First-principles data

* Cs<sub>2</sub>Li<sub>3</sub>At<sub>5</sub> in C2/m, no. 12, (010) face, 9.6 Å film: HSEsol calculated band gap 3.9 eV
* Mg2CdZn3S6 in P31m: GW (G0W0@r²SCAN) calculated band gap 3.8 eV
* YAl in Cmcm, (001) surface, 4.4 Å film: PBEsol calculated band gap 0.0 eV
* ZrPdAg in I4mm, no. 107, (110) face, 9.8 Å film: r2SCAN calculated band gap 0.0 eV
* TaW2S4Se2 in Cm: SCAN+rVV10 calculated band gap 0.0 eV
* HfTa<sub>2</sub>C<sub>2</sub> in Immm, no. 71, (010) face, 4.3 Å film: HSE06 calculated band gap 0.0 eV
* Pt<sub>5</sub>Ni<sub>4</sub> in C2/m, no. 12, (100) face, 8.0 Å film: mBEEF calculated band gap 0.0 eV
* PuIr<sub>2</sub>Si<sub>2</sub> in P4/nmm, no. 129, (100) face, 8.2 Å film: rVV10 (remark: not the ground state) calculated band gap 0.0 eV
* Ca<sub>4</sub>PdAu<sub>2</sub>Ag in R-3m, no. 166, (11-20) face, 12.6 Å film: HSE06 calculated band gap 0.0 eV
* Ba<sub>2</sub>CoN<sub>2</sub> in I4/mmm, no. 139, (001) face, 19.0 Å film: HSE06 (remark: doubtful) calculated band gap 0.8 eV
* Cu<sub>8</sub>Ge in I4/mmm, no. 139, (100) face, 7.6 Å film: HSE06 calculated band gap 0.0 eV
* IrRh3 in Pm-3m, (111) surface, 10.9 Å film: HSE06 calculated band gap 0.0 eV
* Zr4CoGa in P4/mcc: HSE12s calculated band gap 0.0 eV
* PtTe5, (100) film, about 10 Å thick, with S for the outermost Te: HSE06 calculated band gap 0.0 eV
* ReAl12 in Im-3, (001) surface, 3.7 Å film: HSE12s calculated band gap 0.0 eV
* RhPSe in P2<sub>1</sub>3, no. 198, (001) face, 11.6 Å film: HSE06 calculated band gap 0.7 eV
* Sc4O in Cmce, (110) surface, 11.2 Å film: HSE06 calculated band gap 0.0 eV
* B20 OsSi: evGW0@PBEsol calculated band gap 0.9 eV [measured: band gap 0.34 eV (direct)]
* LaPdNiSb<sub>2</sub> in P4/nmm, no. 129, (100) face, 4.6 Å film: r²SCAN+rVV10 calculated band gap 0.0 eV
* CrP<sub>4</sub> in C2/c, no. 15: HSE06 (remark: doubtful) calculated band gap 0.6 eV
* LaCo<sub>2</sub>Zn<sub>5</sub>, (010) slab, about 7 Å thick (on the ordered crystal's own axes), with Ga for the outermost Zn: HSEsol calculated band gap 0.0 eV
* ScZrTi<sub>2</sub>P<sub>2</sub> in I4mm, no. 107, (100) face, 7.3 Å film: HSE12s calculated band gap 0.0 eV
* TaMo<sub>2</sub>S<sub>3</sub>Se<sub>3</sub> in Cm, no. 8: HISS calculated band gap 0.0 eV
* CsGaBr4 in Pnma, (100) surface, 12.2 Å film: HSE12 calculated band gap 5.2 eV
* CrB-type LaGa in Cmcm, (100) surface, 4.5 Å film: MS-PBEl calculated band gap 0.0 eV
* InBiO<sub>2</sub>, (10-10) slab, about 9 Å thick (on the ordered crystal's own axes), with As for the outermost Bi: HISS+SOC calculated band gap 0.0 eV
* Ca<sub>2</sub>IrRhZn<sub>4</sub> in Amm2, no. 38: HSEsol+SOC calculated band gap 0.0 eV
* Si<sub>2</sub>GeO<sub>6</sub> in C2, no. 5: DD-r²SCANH calculated band gap 9.2 eV
* PdPt<sub>3</sub>P<sub>2</sub>Te<sub>6</sub> in C2/m, no. 12: optB88-vdW calculated band gap 0.0 eV
* Sc2PdCu2, (110) film, about 12 Å thick (on the ordered crystal's own axes), with Ni for the outermost Cu: r2SCAN calculated band gap 0.0 eV
* Pt<sub>2</sub>CoCu<sub>4</sub> in C2/m, no. 12: PBEsol+DMFT calculated band gap 0.0 eV
* Ga<sub>4</sub>NP<sub>2</sub>As in Cm, no. 8: HSE06 calculated band gap 0.5 eV